First-principles data

formula	case	method	remark	0 K bond dissociation energy [eV]
gas-phase dissociation Rh(allyl)(CO)3 → Rh(allyl)(CO)2 + CO	-	r²SCAN-D4//ωB97X-D3(BJ)	not checked against measurements	0.63
the gas-phase dissociation [GaH3]2 → GaH3 + GaH3	-	B2GP-PLYP-D3(BJ)//ωB97X-D3(BJ)	not checked against measurements	1.07
dissociation of CCl2I into CCl2 and I in the gas phase	-	CCSD(T)//ωB97X-D3(BJ)	not checked against measurements	1.53
dissociation of NiHI into NiI and H in the gas phase	-	CCSD(T)//ωB97X-D3(BJ)	not checked against measurements	2.15
dissociation of MoF2Cl2 into MoF2Cl and Cl in the gas phase	-	PBE0-D3(BJ)//ωB97X-D3(BJ)	not checked against measurements	3.35
gas-phase dissociation GeMe(NH2)2 → GeMe(NH2) + NH2	-	r²SCAN-D4//ωB97X-D3(BJ)	not checked against measurements	1.92
the gas-phase dissociation TiFCl3 → TiFCl2 + Cl	-	CCSD(T)//ωB97X-D3(BJ)	not checked against measurements; some of this molecule's thresholds have a large triples correction	3.96
gas-phase dissociation YCl3(NHMe2) → YCl3 + HNMe2	-	B2GP-PLYP-D3(BJ)//ωB97X-D3(BJ)	not checked against measurements	1.79
gas-phase dissociation AlMe(SH) → Al(SH) + CH3	-	PBE0-D3(BJ)//ωB97X-D3(BJ)	not checked against measurements	1.82
dissociation of ZrClBr2 into ZrClBr and Br in the gas phase	-	PBE0-D3(BJ)//ωB97X-D3(BJ)	not checked against measurements	4.55
gas-phase dissociation Mo(PhEt)(CO)2 → Mo(CO)2 + PhEt	PhEt: ethylbenzene	B2GP-PLYP-D3(BJ)//ωB97X-D3(BJ)	not checked against measurements; a ground state's spin is unsure	3.43
dissociation of SO2Cl into SOCl and O in the gas phase	-	PBE0-D3(BJ)//ωB97X-D3(BJ)	not checked against measurements	3.63